Q: What does r2SCAN ΔSCF on r2SCAN+rVV10 geometries give for a C atom (bonded to 3 H and In; C-In 2.18 Å) of intact adsorbed InMe3 on bare monoclinic HfO2(-111) (coverage 0.76 per nm²) (remark: not checked against measurements)?
A: The C 1s core-level shift relative to C bonded to 3 H and In in gas-phase InMe3 is -0.61 eV, the initial-state part of the C 1s shift (relative to C bonded to 3 H and In in gaseous InMe3) is 0.60 eV and the final-state (screening) part of the C 1s shift (relative to C bonded to 3 H and In in gaseous InMe3) is -1.21 eV.